At the DFT (r2SCAN) level, LaIrAuGe2 in P4/nmm, #129 shows an average QTAIM charge of La of 1.65 e, an average QTAIM charge of Ir of -1.26 e, an average QTAIM charge of Au of -0.69 e and an average QTAIM charge of Ge of 0.15 e.
At the r²SCAN+rVV10 level, copper(II) iodate in P2_1/m, #11 shows an average QTAIM charge of Cu of 1.31 e, an average QTAIM charge of I of 2.70 e and an average QTAIM charge of O of -1.12 e.
According to DFT (r2SCAN), ordered Sr0.5Ca0.5Ag in Pmma, #51 has an average QTAIM charge of Sr of 1.30 e, an average QTAIM charge of Ca of 1.34 e and an average QTAIM charge of Ag of -1.32 e.
At the DFT (r2SCAN) level, Li4RaN2 in I4_1/amd, #141 shows an average QTAIM charge of Li of 0.85 e, an average QTAIM charge of Ra of 1.24 e and an average QTAIM charge of N of -2.31 e.
According to DFT (r2SCAN), K4TeO5 in I4, #79 has an average QTAIM charge of K of 0.84 e, an average QTAIM charge of Te of 3.16 e and an average QTAIM charge of O of -1.30 e.
According to DFT (r2SCAN), LaCe2YS4 in P2/m, #10 has an average QTAIM charge of La of 1.56 e, an average QTAIM charge of Ce of 1.52 e, an average QTAIM charge of Y of 1.80 e and an average QTAIM charge of S of -1.60 e.
At the DFT (r2SCAN) level, Sc4IrCu3 in R-3m, #166 shows an average QTAIM charge of Sc of 1.54 e, an average QTAIM charge of Ir of -2.38 e and an average QTAIM charge of Cu of -1.26 e.
According to DFT (r2SCAN), Zr2(AsO4)2(SO4) in Cc, #9 has an average QTAIM charge of Zr of 2.81 e, an average QTAIM charge of As of 2.96 e, an average QTAIM charge of S of 4.16 e and an average QTAIM charge of O of -1.31 e.